{"compound": "Si3CGe2", "space_group": "Imm2", "system": "(100) surface, 5.4 Å film", "method": "DFT-PBEsol", "E_surf [J m⁻²]": 1.23}
{"compound": "CuAlH4 (copper aluminum hydride)", "space_group": "Cmmm", "system": "(100) surface plane, 8.8 Å slab", "method": "WC", "remark": "doubtful: it includes the strain energy of another functional's geometry", "E_surf [J m⁻²]": 1.04}
{"compound": "Ni2GaAs (nickel gallium arsenide)", "space_group": "Pmc21", "system": "(010) surface plane, 17.4 Å slab", "method": "DFT-PBEsol", "remark": "doubtful: it includes the strain energy of another functional's geometry", "E_surf [J m⁻²]": 1.69}
{"compound": "HfNbC2 (hafnium niobium carbide)", "space_group": "P4/mmm", "system": "(110) surface plane, 6.9 Å slab", "method": "DFT-PBE", "E_surf [J m⁻²]": 1.47}
{"compound": "WMo2 intermetallic", "space_group": "P-3m1", "system": "(10-10) surface plane, 3.8 Å slab", "method": "EAM (force field)", "E_surf [J m⁻²]": 2.61}
{"compound": "ordered In0.5Al0.5Sb", "space_group": "R3m", "system": "(11-20) surface plane, 6.7 Å slab", "method": "MS2", "remark": "doubtful: it includes the strain energy of another functional's geometry", "E_surf [J m⁻²]": 0.58}
{"compound": "In4P2AsSb", "space_group": "Cm", "system": "(010) surface, 4.4 Å film", "method": "PET-OMAD-S (machine-learned potential)", "E_surf [J m⁻²]": 0.47}
{"compound": "half-Heusler zirconium nickel tin", "system": "(110) surface plane, 10.7 Å slab", "method": "CHGNet 0.3.0 (machine-learned potential)", "E_surf [J m⁻²]": 1.02}
{"compound": "ordered Cd0.5Hg0.5S", "space_group": "Pca21", "system": "(100) surface plane, 3.6 Å slab", "method": "r²SCAN+D3(BJ)", "remark": "doubtful: it includes the strain energy of another functional's geometry", "E_surf [J m⁻²]": 0.35}
{"compound": "lanthanum yttrium oxide", "space_group": "P-3m1", "system": "(11-20) surface plane, 7.6 Å slab", "method": "DFT-PBEsol", "E_surf [J m⁻²]": 1.18}
{"compound": "Na2HgO2 (sodium mercury oxide)", "space_group": "I4/mmm", "system": "(110) surface plane, 4.9 Å slab", "method": "DFT-PBE", "E_surf [J m⁻²]": 0.22}
{"compound": "IrCoGeSi", "space_group": "P21", "system": "(100) surface plane, 13.9 Å slab", "method": "DFT-PBE", "E_surf [J m⁻²]": 1.54}
{"compound": "hcp Hf", "space_group": "P63/mmc", "system": "(11-20) surface, 6.4 Å film", "method": "DFT-PBE", "E_surf [J m⁻²]": 1.85}
{"compound": "orthorhombic cesium lead bromide", "space_group": "Pnma", "system": "(010) surface plane, 4.5 Å slab", "method": "SevenNet-0+D3(BJ) (machine-learned potential)", "E_surf [J m⁻²]": 0.21}
{"compound": "CaAgP", "space_group": "P-62m", "system": "(10-10) surface, 6.1 Å film", "method": "SevenNet-0 (machine-learned potential)", "E_surf [J m⁻²]": 0.85}
{"compound": "rock-salt ZnO", "space_group": "Fm-3m", "system": "(001) surface, 6.4 Å film", "method": "PW91", "remark": "doubtful: it includes the strain energy of another functional's geometry", "E_surf [J m⁻²]": 0.53}
{"compound": "FeB-type titanium monosilicide", "space_group": "Pnma", "system": "(010) surface plane, 5.4 Å slab", "method": "DFT-PBE", "remark": "doubtful: it includes the strain energy of another functional's geometry", "E_surf [J m⁻²]": 1.91}
{"compound": "MnFeCo intermetallic", "space_group": "Fmm2", "system": "(100) surface plane, 6.8 Å slab", "method": "DFT-PBEsol", "remark": "doubtful", "E_surf [J m⁻²]": 2.76}
{"compound": "SrPd2Ge2 (strontium palladium germanide)", "space_group": "I4/mmm", "system": "(100) surface plane, 8.7 Å slab", "method": "PET-OMAD-S (machine-learned potential)", "E_surf [J m⁻²]": 0.91}
{"compound": "PtNiGe2 (platinum nickel germanide)", "space_group": "Pmn21", "system": "(010) surface plane, 16.7 Å slab", "method": "DFT-PBE", "E_surf [J m⁻²]": 1.48}
{"compound": "ordered In0.5Al0.5P", "space_group": "Pmn21", "system": "(100) surface plane, 4.0 Å slab", "method": "DFT-PBEsol", "E_surf [J m⁻²]": 0.64}
{"compound": "ordered ZnS0.5Te0.5", "space_group": "R3m", "system": "(11-20) surface plane, 6.1 Å slab", "method": "DFT-PBEsol", "E_surf [J m⁻²]": 0.34}
{"compound": "Ti4CS", "space_group": "I-4m2", "system": "(100) surface, 6.7 Å film", "method": "PET-OMat-S (machine-learned potential)", "E_surf [J m⁻²]": 1.10}
{"compound": "beta-ruthenium tetraphosphide", "system": "(001) surface plane, 4.7 Å slab", "method": "DFT-PBEsol", "E_surf [J m⁻²]": 1.62}